formula & system & functional & interlayer binding energy of the bilayer [J/m^2] \\
\hline
tin(IV) sulfide & two-dimensional structure, 2L, θ = 0°, S aligned over a deeper S atom & r2SCAN+D3(BJ) & 0.267 \\
indium monotelluride & two-dimensional structure, 2L, θ = 180°, Te atop In & PBE+D3(BJ) & 0.300 \\
InGaS2 & sheet, two layers, parallel, S over S & MACE-MPA-0+D3(BJ) (machine-learned potential) & 0.207 \\
Bi2Te3 & sheet, two layers, parallel, Te over Te & LDA & 0.112 \\